First-principles data

| formula | symmetry | functional | computed direct band gap [eV] |
|---|---|---|---|
| bismuth indate | Pnma | HSE06@PBE | 3.576 |